{"formula": "V2WSi6", "sg": "C222", "case": "neutral W-on-V antisite, 36-atom cell", "xc": "rev-vdW-DF2", "N(E) within ~0.4 eV of EF [states/eV per atom]": 0.378}
{"formula": "NpI3", "sg": "P63/m, #176", "case": "(0001)-oriented surface, 6.8 Å slab", "xc": "DFT (PBEsol)", "remark": "not the ground state; doubtful", "calculated energy band gap [eV]": 0.0}
{"formula": "TiTe", "sg": "P4/nmm, #129", "case": "nanosheet, 3 monolayers", "xc": "rVV10", "work function [eV]": 3.9}
{"formula": "Ti3Zn2N", "sg": "P4132", "case": "neutral Zn vacancy, 24-atom cell", "xc": "r2SCAN meta-GGA", "N(E) within ~0.4 eV of EF [states/eV per atom]": 0.906}
{"formula": "Ti2TlInSn2", "sg": "Pm, #6", "xc": "DFT (PBEsol)", "calculated energy band gap [eV]": 0.0}
{"formula": "Ca2AlBiO6", "sg": "P21/c", "case": "(010) surface, 11.1 Å film", "xc": "HSEsol", "calculated smallest direct gap [eV]": 2.005}
{"formula": "YScO3", "sg": "Imma, #74", "case": "substitutional Ba impurity at the Y site, 25% Ba substitution", "xc": "DD-r²SCANH", "calculated largest energy gap near the Fermi level [eV]": 3.929, "calculated highest occupied to lowest unoccupied eigenvalue gap [eV]": 2.173, "total spin magnetic moment of the cell [μ_B]": 1, "maximum spin magnetic moment on a single atom [μ_B]": 0.806, "experiment": "YScO3 (phase not stated): band gap = 5.8 eV (film, co-sputtered on Ge)"}
{"formula": "Ta2Rh5Ni", "sg": "Pbam, #55", "case": "substitutional Pt impurity at the Ni site, 1/4 substitution", "xc": "DFT (PBEsol)", "N(E) within ~0.4 eV of EF [states/eV per atom]": 0.620}